First-principles data

[PBE+D3(BJ)] monoclinic Ti2ZrHfSe8 in P2/m, 2D form, 1 monolayer: mean distance to the nearest neighbour = 2.590 Å, height between the outermost atoms = 3.214 Å, lattice constant a = 3.619 Å, lattice constant b = 12.54 Å
[PET-OMat-S+D3(BJ) (machine-learned potential)] SrMg2As2 in P-3m1, neutral As vacancy, under -3% of biaxial strain in the (0001) plane (on the ordered crystal's own axes), 30-atom cell, from the pure elements: defect formation energy = 3.2 eV
[LDA] rhombohedral CrVCSi in R3m, point defect Ta_V, with 25% tantalum: density of states within about 0.4 eV of the Fermi level = 0.996 states/eV per atom, spin polarisation near the Fermi level = 0.54 %, net spin moment of the cell = 1.109 μB, largest spin moment on one atom = 0.291 μB
[PBEsol+D3] brucite (MgH2O2), 2D form, 1 monolayer: cleavage energy = 1.1 J/m2
[PBEsol] (010) orthorhombic Zn2MgO3 surface in Imm2, slab thickness = 19.4 Å: ionization energy = 6.2 eV
[HSE06] trigonal AlScP2 in P3m1: calculated widest gap near the Fermi level = 2.518 eV, calculated gap between filled and empty levels = 2.518 eV
[LDA] (010) orthorhombic Pt2GeSi surface in Pmc21, slab thickness = 12.2 Å (remark: doubtful: it includes the strain energy of another functional's geometry): surface energy = 2.2 J/m2
[r2SCAN+D3(BJ)] rhombohedral BiSbSeTe2 in R3m, 2D form, 1 monolayer: energy of formation = -0.2 eV/atom
[r2SCAN] (001) monoclinic HfSe2 surface in P21/c, slab thickness = 9.9 Å: surface energy = 0.7 J/m2
[HSE06] hexagonal HfSiO4 in P-6m2, point defect N_O (next to 1 Si), 1/24 substitution: calculated widest gap near the Fermi level = 2.667 eV, calculated gap between filled and empty levels = 2.538 eV, net spin moment of the cell = 1 μB, largest spin moment on one atom = 0.566 μB; vs expt.: undoped HfSiO4 (amorphous): band gap = 6.0 eV
[r2SCAN+rVV10] PtNiAl3 in P3m1, (11-20) surface, 8.2 Å film (remark: doubtful: it includes the strain energy of another functional's geometry): surface energy = 1.9 J/m2
[LDA] tetragonal NbCrO4 in I-4m2: density of states within about 0.4 eV of the Fermi level = 0.215 states/eV per atom, spin polarisation near the Fermi level = 78.30 %, largest spin moment on one atom = 2.239 μB